r2SCAN predicts that a Zn atom (neighbours O at 1.95, 1.97, 1.98 and 2.03 Å; nearest metal Zn at 3.04 Å) in underdense amorphous InGaZnO₄ of density 4.75 g/cm³ (non-defective cell, melt-quench realization 3) (remark: not checked against measurements; a learned potential made the glass) has an initial-state Zn 1s core-level binding energy shift relative to the Zn average in the defect-free film of -0.08 eV.